Calculated properties

Crystal & Symmetry & System & Theory & Result \\
\hline
4H-Au & P6₃/mmc & - & revPBE & average DOS within approximately ±0.2 eV of the Fermi level 0.302 states/eV per atom; average band velocity magnitude at EF 12.99 10⁵ m/s \\
Cs₃LuCl₃Br₃ & R3m & under 1.5 GPa & DFT-PBEsol & CBM effective mass 0.39 m_e \\